Calculated properties

- monoclinic Cu$_{2}$Al$_{2}$Te$_{3}$Se [#5]: HSE06 theoretical minimum direct band gap 2.04 eV, theoretical fundamental gap including spin–orbit effects 1.88 eV
- ZrSe2S [P21/m]: r2SCAN+rVV10 density ρ 5.13 g/cm3, formation energy ΔE$_{cp}$ relative to the most competing phases -14 meV atom⁻¹, cohesive energy E$_{c}$ 4.95 eV per atom
- α-NbO$_{2}$: G0W0 with spin-orbit coupling theoretical electronic band gap 1.3 eV [observed: band gap = 0.88 eV]
- monoclinic Cu$_{2}$HgSnSe$_{2}$S$_{2}$ [#5]: the study of doping limits (r2SCAN+rVV10, against HSE06's band edges) n-type doping limit below the conduction band minimum 0.05 eV, lowest Fermi level attainable by p-type doping, referenced to the VBM -0.01 eV